r2SCAN predicts that Cu2SiS3 (Cmc21) has a magnetic moment of 0.0 μB per atom.
r2SCAN gives HoGa (Pm-3m, cubic) (remark: 4f moments left out) a magnetic moment of 0.0 μB per atom.
PBEsol gives ordered Hf0.5Zr0.5C (P4/mmm, tetragonal) a magnetic moment of 0.0 μB per atom.
r2SCAN gives MgTi35 (P-6m2) a magnetic moment of 0.0 μB per atom.
r2SCAN gives HoRuGe (Pnma) (remark: 4f moments left out) a magnetic moment of 0.0 μB per atom.
PBEsol predicts that CaPt2Zn4 (P42/mnm, tetragonal) has a magnetic moment of 0.0 μB per atom.
r2SCAN gives Sr3Hg2Tl (Cmmm) a magnetic moment of 0.0 μB per atom.
rev-vdW-DF2 predicts that SnSe2 (P21/c, monoclinic) has a magnetic moment of 0.0 μB per atom.
r2SCAN+rVV10 gives ICl (P21/c, monoclinic) a magnetic moment of 0.0 μB per atom.
r2SCAN predicts that RuSi26C27 (F-43m, cubic) has a magnetic moment of 0.0 μB per atom.
HSE06 gives CaGa2O4 (Fd-3m) a magnetic moment of 0.0 μB per atom.
r2SCAN+rVV10 predicts that CdS2O6F2 (P-3) has a magnetic moment of 0.0 μB per atom.